crystal, case, functional, remark, result
Cl/Si(001)-(2×1) with ε∥ = +1.5%, "reaction Sn (second layer) + Si (top layer) → Sn (top layer) + Si (second layer) (direct exchange between the top two layers; the two bonded atoms swap places directly, with no adatom or vacancy to help), lateral cell area of 2.44 nm²", r²SCAN+rVV10, not checked against measurements, activation energy barrier (Ea) 3.35 eV; reverse activation energy 3.29 eV
gas-phase reaction InH2(OMe) → InH + MeOH, -, r²SCAN-D4//PBE0-D3(BJ), not checked against measurements, ΔH_298K for the reaction 54.1 kJ mol⁻¹